Simulation summary

Q: What does r²SCAN give for Na2LiRhH6 (Fm-3m, No. 225)?
A: The bulk modulus K is 44 GPa.

Task: estimate the r²SCAN result for Fe2Pd3Ni3 (Pmmm, No. 47).
Answer: density of states N(E) averaged over approximately E_F ± 0.4 eV 0.644 states/eV per atom, spin polarisation in the vicinity of the Fermi level -61.92 % and maximum site-projected spin moment 3.425 Bohr magnetons

Task: estimate the r2SCAN+D3(BJ)-ATM result for ZrTa2N (P4/nmm, No. 129).
Answer: density of states N(E) averaged over approximately E_F ± 0.4 eV 0.595 states/eV per atom

Task: estimate the rMS-RPBEl result for the point defect Sn(Ta) (6-fold site) in ZrTa4C3 (P6_3/mmc, No. 194) (4.17% Sn doping).
Answer: density of states N(E) averaged over approximately E_F ± 0.4 eV 0.487 states/eV per atom

Q: What does HSEsol give for the (110) surface of MoRh3Zn2 (P4/mmm) (8.0 Å film) (remark: doubtful: it includes the strain energy of another functional's geometry)?
A: The γ_surf is 2.3 J m-2.

Task: estimate the HSEsol result for the (111) face of Cs2BiF6 (Fm-3m, No. 225) (10.7 Å slab) (remark: doubtful: the average over energy may be far from the value at the Fermi level itself, and can even change the other way).
Answer: density of states N(E) averaged over approximately E_F ± 0.2 eV 0.522 states/eV per atom

Task: estimate the r2SCAN+rVV10 result for NiAuIn4 (P4/mmm).
Answer: E_f -0.2 eV per atom

Q: What does HSE06+D3(BJ) give for Rh substituting for Si in CdI2-type SiS2 (P-3m1) (1 in 9)?
A: The energy of substitution is 0.5 eV.

Q: What does rVV10 give for a sheet of CaBiBS4 (C2/m, No. 12) (2 layers thick)?
A: The electron affinity is 4.2 eV.

Task: estimate the r2SCAN+D3(BJ)-ATM result for the (10-10) face of Hf3RhPd2Al3 (P-62m, No. 189) (12.4 Å slab).
Answer: work function Φ 4.0 eV

Task: estimate the GGA-PBEsol result for AgInSn3 (C2/m, No. 12).
Answer: mean atomic volume 25 Å³/atom

Task: estimate the r2SCAN+SOC result for the point defect Al(Ga) (site 1 of 3) in Ba2Pd3Ga4Sn (C222, No. 21) (sublattice concentration 1/12) (remark: doubtful: it includes the strain energy of another functional's geometry).
Answer: energy of substitution 0.0 eV